formula, space group, method, result
K2CrO3, C2/c, r2SCAN+U, nearest neighbours (Cr–O) 1.74 Å; nearest neighbours (K–O) 2.65 Å
Gd2Cu2Cd, P4/mbm, r2SCAN, nearest neighbours (Cu–Cu) 2.54 Å; nearest neighbours (Gd–Cu) 2.90 Å; nearest neighbours (Cu–Cd) 3.00 Å
La2GeSb, Cmcm, r2SCAN+rVV10, nearest neighbours (Ge–Ge) 2.86 Å; nearest neighbours (La–Sb) 3.12 Å
CsBiBeCl6, P3, r2SCAN+rVV10, nearest neighbours (Be–Cl) 1.94 Å; nearest neighbours (Bi–Cl) 2.49 Å; nearest neighbours (Cs–Cl) 3.38 Å
Y2PtB10, Pbam, r2SCAN, nearest neighbours (B–B) 1.64 Å; nearest neighbours (Pt–B) 2.21 Å; nearest neighbours (Y–B) 2.79 Å
MgV2Ir3, P4/mmm, r2SCAN, nearest neighbours (V–Ir) 2.56 Å; nearest neighbours (Mg–Ir) 2.77 Å
Sr3CoTi2O9, P-3m1, r2SCAN+U, nearest neighbours (Co–O) 1.88 Å; nearest neighbours (Ti–O) 1.94 Å; nearest neighbours (Sr–O) 2.70 Å
Y5InGa2, I4/mcm, r2SCAN, nearest neighbours (Ga–Ga) 2.71 Å; nearest neighbours (Y–Ga) 3.07 Å; nearest neighbours (Y–In) 3.28 Å
Ca2Pd3P3, Immm, r2SCAN, nearest neighbours (P–P) 2.20 Å; nearest neighbours (Pd–P) 2.35 Å; nearest neighbours (Ca–Pd) 3.05 Å; nearest neighbours (Ca–P) 3.07 Å
CoSn2, Fm-3m, r2SCAN, nearest neighbours (Co–Sn) 2.66 Å
C11H17NO3S, P-1, r2SCAN+rVV10, nearest neighbours (H–O) 0.97 Å; nearest neighbours (H–N) 1.03 Å; nearest neighbours (C–H) 1.08 Å; nearest neighbours (C–C) 1.39 Å; nearest neighbours (O–S) 1.44 Å
Zr5Sn2C3, R-3m, r2SCAN, nearest neighbours (Zr–C) 2.27 Å; nearest neighbours (Zr–Sn) 3.10 Å
VPd5Zn4, P4/mmm, r2SCAN, nearest neighbours (Pd–Zn) 2.64 Å; nearest neighbours (V–Pd) 2.73 Å
Ti3Cu, P4/mmm, r2SCAN, nearest neighbours (Ti–Cu) 2.69 Å; nearest neighbours (Ti–Ti) 2.87 Å
BaAgCu2F8, I-4, r2SCAN+U, nearest neighbours (Cu–F) 1.81 Å; nearest neighbours (Ag–F) 2.29 Å; nearest neighbours (Ba–F) 2.68 Å
Nb6FeRu5, C2/m, r2SCAN, nearest neighbours (Nb–Fe) 2.66 Å; nearest neighbours (Nb–Ru) 2.69 Å